Computed values

- CsCuO (Pnma): r2SCAN+U density 4.65 g/cm³, energy above competing phases -60 meV/atom
- SrRh₂Si₂ (I4/mmm): r²SCAN volume 17.9 Å³ per atom
- IrGaSi (Aea2), temperature: 900, bands: hse06, carriers: electrons, doping: 19: AMSET without the carriers' screening of phonons (r2SCAN's bands fitted to HSE06's, with spin-orbit coupling) mobility of electrons at 900 K by AMSET 6 cm²/(V s), mobility of electrons at 900 K by AMSET along the second-best axis 8 cm²/(V s), share of polar phonons in the pure crystal's scattering of electrons at 900 K 83 %, rate at which polar phonons scatter electrons in the pure crystal at 900 K 127.3 per ps, mobility with 10¹⁹ electrons per cm³ at 900 K by AMSET 6 cm²/(V s), conductivity with 10¹⁹ electrons per cm³ at 900 K by AMSET 10 S/cm
- CuVMoO₆ (C2): r²SCAN net magnetic moment 0.00 μB per atom
- ordered CsSn₀.₅Ge₀.₅ (I4̄c2), temperature: 300: r²SCAN lattice thermal conductivity along c at 300 K by the Boltzmann equation in r2SCAN 0.17 W/(m K)
- FeNi₂ (Immm): r2SCAN, with independent particles film's extinction coefficient k at 193 nm 1.57, film's refractive index n at 193 nm 1.15
- Hf₂Zr₂C₃Cl₂ (R3̄m): r2SCAN+D4 shear modulus 43 GPa, Young's modulus 109 GPa
- defect pyrochlore KTaO₃: DD-r2SCANH with spin-orbit coupling excess of the least direct gap over the band gap by DD-r2SCANH 0.20 eV
- ZnBeO₂ (I4̄2d), temperature: 300: r²SCAN lattice thermal conductivity in its best direction at 300 K by the Boltzmann equation in r2SCAN 28.26 W/(m K), mean lattice thermal conductivity with one isotope of each element at 300 K by the Boltzmann equation in r2SCAN 28.23 W/(m K), share of the heat-carrying phonons' scattering that is by four-phonon collisions at 300 K by the Boltzmann equation in r2SCAN 4.2 %, free path beyond which half of the heat is carried at 300 K by the Boltzmann equation in r2SCAN 156.2 nm, lattice thermal conductivity along a at 300 K by the Boltzmann equation in r2SCAN 28.26 W/(m K), lattice thermal conductivity along b at 300 K by the Boltzmann equation in r2SCAN 28.26 W/(m K)
- TaF3 (Pm-3m): r2SCAN+rVV10, from the Fermi surface mean plasma frequency 2.91 eV
- HfSnSe₃ (Pnma): r2SCAN+rVV10 volume 26.8 Å³ per atom
- ordered Ga₀.₂Al₀.₈Sb (Imm2): r2SCAN+rVV10 formation energy -0.23 eV per atom